First-principles data

compound, space group, case, experimental value, theory, remark, result
Fe₂Co₂Al₇, C2/m, -, -, DFT (r2SCAN), -, min. internuclear distance 2.333 Å
BaRu2O6, Pbam, "(010) surface, 10.1 Å film", -, DFT-PBEsol, -, work function Φ 5.37 eV
MgZnO₂(1 0 0) surface, P4̄m2, t_film = 11.3 Å, "Mg0.5Zn0.5O (alloy): band gap 4.5 eV (film, metastable solid solution)", DFT (r2SCAN), -, theoretical bandgap 2.36 eV
Ga5Al7, C2/m, -, -, r2SCAN+D4+SOC, -, theoretical bandgap 0.00 eV
Ta₂Nb₂C₃(101̄1) surface, R3̄m, t_film = 10.7 Å, -, HISS, "doubtful: the cells may differ in a second way, such as a distortion that only some of them made, so their differences needn't come from the stated change", density of electronic states g(E) within roughly 0.2 eV on either side of the Fermi level 0.260 states/eV per atom
Ba₄GaTaO₈, Cmmm, "Rb(Ba) (site 1 of 2), 8.33% Rb-doped", -, HISS, -, theoretical maximum bandgap in the neighbourhood of the Fermi energy 2.962 eV; theoretical electronic gap between occupied and empty levels 2.662 eV; net spin magnetisation per cell 1 μB; maximum local spin moment 0.826 μB
TlHBr₂, -, "film with its surfaces parallel to the (100) planes, thickness ≈ 7 Å, indices referred to the ordered cell", -, DFT-PBEsol, -, E_vac − E_CBM 3.35 eV
Ta5Cr, Cmmm, "neutral Ta vacancy (site 3 of 3), 24-atom cell, Ta-rich", -, DFT-PBEsol, -, ΔE_f 2.86 eV
FeCo₄Al₃(1 1 0) surface, P4/mmm, t_film = 8.0 Å, -, DFT-PBEsol, -, magnetization M 0.60 μB per atom
Sr3AsClBr2, P4/mmm, -, -, DFT (r2SCAN), -, lattice constant a 6.168 Å; c-axis lattice parameter 6.274 Å
La₃Pd, Cmcm, -, -, hybrid DFT (HSE06), -, theoretical bandgap 0.00 eV
CaAl4, I4/mmm, "Sc substituting for Ca, 1 in 9", -, AM05, -, density of electronic states g(E) within roughly 0.4 eV on either side of the Fermi level 0.404 states/eV per atom